When a surface Al atom (bonded to 3 O, and to O of the adsorbate; 0.3 Å above the adsorbate-free surface's top heavy atom) beside intact adsorbed acetic acid on bare, unpassivated (0001) surface of the α polymorph of Al₂O₃ (coverage = 0.73/nm2) is calculated with r2SCAN on r2SCAN+rVV10 geometries (remark: at best metastable, as a reacted form is lower), the Al Bader charge (ground state) is 2.48 e and the Bader charge on Al in the core-hole state, including the charge of the hole is 2.99 e.
We ran r2SCAN on B on Al's site next to a vacancy of N in wurtzite AlN [P63mc] (charge -1) and found that its mean Bader charge on 2 Al atoms at 3.6 Å from the defect centre is 2.40 e, its Bader charge on a single Al atom at 3.9 Å from the defect centre is 2.40 e, its Bader charge on a single Al atom at 4.2 Å from the defect centre is 2.40 e, its Bader charge on a single N atom at 4.7 Å from the defect centre is -2.40 e and its Bader charge on a single N atom at 5.5 Å from the defect centre is -2.40 e.